Calculated properties

DFT (r2SCAN) run on Y₈CoGa₂ (C2/m) finished: quadrupole coupling size (Ga) = 12.0 MHz, highest NQR line (Ga) = 6.15 MHz
DFT (r2SCAN) run on MnIrPdAl (I-4m2) finished: quadrupole coupling size (Pd) = 67.7 MHz, highest NQR line (Pd) = 20.3 MHz, field gradient Vzz (Al) = -0.14 ×10²¹ V/m², field gradient's asymmetry (Al) = 0.00, quadrupole coupling size (Al) = 0.493 MHz, highest NQR line (Al) = 0.148 MHz
DFT (r2SCAN) run on MgCoRh₂ (P4/mmm) finished: quadrupole coupling size (Co) = 25.7 MHz, highest NQR line (Co) = 5.50 MHz, field gradient Vzz (Rh) = -0.13 ×10²¹ V/m², field gradient's asymmetry (Rh) = 0.00
DFT (r2SCAN) run on LaNi2GaSn (P4/nmm) finished: quadrupole coupling size (Ga) = 1.84 MHz, highest NQR line (Ga) = 0.918 MHz, field gradient Vzz (Sn) = 2.69 ×10²¹ V/m², field gradient's asymmetry (Sn) = 0.00
DFT (r2SCAN) run on YRhPdAu (Pmmm) finished: quadrupole coupling size (Pd) = 137 MHz, highest NQR line (Pd) = 41.1 MHz
DFT (r2SCAN) run on EuMgH₄ (Cmc2₁) finished: quadrupole coupling size (Mg) = 4.37 MHz, highest NQR line (Mg) = 1.22 MHz
DFT (r2SCAN) run on BaZn₂Sn₂ (I4/mmm) finished: quadrupole coupling size (Zn) = 6.26 MHz, highest NQR line (Zn) = 1.88 MHz, field gradient Vzz (Sn) = 10.6 ×10²¹ V/m², field gradient's asymmetry (Sn) = 0.00
DFT (r2SCAN) run on ZrCoGe₃ (Pbcm) finished: quadrupole coupling size (Co) = 12.6 MHz, highest NQR line (Co) = 2.42 MHz
r2SCAN+U run on SrCrF5 (P212121) finished: quadrupole coupling size (Cr) = 10.7 MHz, highest NQR line (Cr) = 5.38 MHz
DFT (r2SCAN) run on CsLiMoO₄ (P6₃) finished: quadrupole coupling size (Li) = 0.018 MHz, highest NQR line (Li) = 0.009 MHz, field gradient Vzz (Mo) = 1.19 ×10²¹ V/m², field gradient's asymmetry (Mo) = 0.00, quadrupole coupling size (Mo) = 0.635 MHz, highest NQR line (Mo) = 0.190 MHz
r2SCAN+rVV10 run on ordered KZnSb₀.₅As₀.₅ (P6̄m2) finished: quadrupole coupling size (Sb) = 53.5 MHz, highest NQR line (Sb) = 16.0 MHz, field gradient Vzz (As) = -11.6 ×10²¹ V/m², field gradient's asymmetry (As) = 0.00, quadrupole coupling size (As) = 87.1 MHz, highest NQR line (As) = 43.6 MHz
DFT (r2SCAN) run on NaGd(SO₄)₂ (P2₁/m) finished: quadrupole coupling size (Gd) = 314 MHz, highest NQR line (Gd) = 166 MHz
DFT (r2SCAN) run on KLi₂Cu₃As₂ (R3̄m) finished: quadrupole coupling size (Li) = 0.175 MHz, highest NQR line (Li) = 0.087 MHz, field gradient Vzz (Cu) = -7.53 ×10²¹ V/m², field gradient's asymmetry (Cu) = 0.20, quadrupole coupling size (Cu) = 40.0 MHz, highest NQR line (Cu) = 20.2 MHz
r2SCAN+U+rVV10 run on C12H24Ca2N6NiO24 (P-1) finished: quadrupole coupling size (Ni) = 13.7 MHz, highest NQR line (Ni) = 6.93 MHz
DFT (r2SCAN) run on blossite (Cu₂V₂O₇) finished: quadrupole coupling size (V) = 5.26 MHz, highest NQR line (V) = 1.09 MHz
DFT (r2SCAN) run on Sc2NiIn2Sn4 (Cmmm) finished: quadrupole coupling size (Ni) = 2.18 MHz, highest NQR line (Ni) = 1.11 MHz, field gradient Vzz (In) = 5.99 ×10²¹ V/m², field gradient's asymmetry (In) = 0.34, quadrupole coupling size (In) = 112 MHz, highest NQR line (In) = 18.5 MHz
DFT (r2SCAN) run on Sr₂Au₆Al₃ (R3̄c) finished: quadrupole coupling size (Al) = 4.84 MHz, highest NQR line (Al) = 1.38 MHz
DFT (r2SCAN) run on TiNi₄Pt₃ (I4/mmm) finished: quadrupole coupling size (Ni) = 5.77 MHz, highest NQR line (Ni) = 3.08 MHz
r2SCAN+rVV10 run on C₁₂H₁₄ClN₅O₂S (P1̄) finished: quadrupole coupling size (Cl) = 67.4 MHz, highest NQR line (Cl) = 33.7 MHz
DFT (r2SCAN) run on Sc₆CoRu (I4/mmm) finished: quadrupole coupling size (Ru) = 7.70 MHz, highest NQR line (Ru) = 2.31 MHz
DFT (r2SCAN) run on SrHfS₃ (R3c) finished: quadrupole coupling size (Hf) = 236 MHz, highest NQR line (Hf) = 50.6 MHz, field gradient Vzz (S) = 2.40 ×10²¹ V/m², field gradient's asymmetry (S) = 0.80, quadrupole coupling size (S) = 4.03 MHz, highest NQR line (S) = 2.22 MHz
DFT (r2SCAN) run on CuAu₅In₂ (Pbam) finished: quadrupole coupling size (In) = 51.3 MHz, highest NQR line (In) = 8.42 MHz
r2SCAN+U run on KNaFeO₃ (C2/c) finished: quadrupole coupling size (Na) = 2.45 MHz, highest NQR line (Na) = 1.25 MHz, field gradient Vzz (Fe) = -4.07 ×10²¹ V/m², field gradient's asymmetry (Fe) = 0.77
DFT (r2SCAN) run on MgTi₂CrIr₂Al₂ (P4̄m2) finished: quadrupole coupling size (Ti) = 14.7 MHz, highest NQR line (Ti) = 2.98 MHz, field gradient Vzz (Cr) = -2.17 ×10²¹ V/m², field gradient's asymmetry (Cr) = 0.05, quadrupole coupling size (Cr) = 7.88 MHz, highest NQR line (Cr) = 3.94 MHz
DFT (r2SCAN) run on Ga(SO₄)F (C2/c) finished: quadrupole coupling size (S) = 1.95 MHz, highest NQR line (S) = 1.07 MHz, field gradient Vzz (F) = 14.6 ×10²¹ V/m², field gradient's asymmetry (F) = 0.24
DFT (r2SCAN) run on Ba3SrGe2 (Ibam) finished: quadrupole coupling size (Ge) = 5.29 MHz, highest NQR line (Ge) = 0.849 MHz
r2SCAN+rVV10 run on LiTaCl₆ (P3̄1m) finished: quadrupole coupling size (Ta) = 249 MHz, highest NQR line (Ta) = 53.4 MHz, field gradient Vzz (Cl) = 7.79 ×10²¹ V/m², field gradient's asymmetry (Cl) = 0.51, quadrupole coupling size (Cl) = 15.4 MHz, highest NQR line (Cl) = 8.03 MHz
r2SCAN+rVV10 run on (NO2)AsF6 (C2/m) finished: quadrupole coupling size (N) = 0.116 MHz, highest NQR line (N) = 0.112 MHz, field gradient Vzz (O) = 12.8 ×10²¹ V/m², field gradient's asymmetry (O) = 0.04, quadrupole coupling size (O) = 7.91 MHz, highest NQR line (O) = 2.37 MHz
DFT (r2SCAN) run on LaNiRhGaP (P4/nmm) finished: quadrupole coupling size (Ni) = 6.29 MHz, highest NQR line (Ni) = 3.14 MHz, field gradient Vzz (Rh) = -4.90 ×10²¹ V/m², field gradient's asymmetry (Rh) = 0.00, field gradient Vzz (Ga) = -2.12 ×10²¹ V/m², field gradient's asymmetry (Ga) = 0.00
DFT (r2SCAN) run on NdZnIn (P6₃/mmc) finished: quadrupole coupling size (In) = 122 MHz, highest NQR line (In) = 20.4 MHz
DFT (r2SCAN) run on PrVGe₃ (P6₃/mmc) finished: quadrupole coupling size (Ge) = 13.0 MHz, highest NQR line (Ge) = 2.12 MHz
r2SCAN+rVV10 run on RbHg₂RuBr₈ (P1̄) finished: quadrupole coupling size (Ru) = 193 MHz, highest NQR line (Ru) = 57.4 MHz